Computed values

Calculations on Mg6MnO8 (Fm-3m) with r2SCAN+U yield an electron density of states mass of 4.4 m_e, an effective density of conduction states at 300 K of 2.3e+20 per cm³, a distance to the next conduction band of its spin of 0.30 eV, a hole mass of 4.4 m_e, a hole density of states mass of 13 m_e and an effective density of valence states at 300 K of 1.1e+21 per cm³.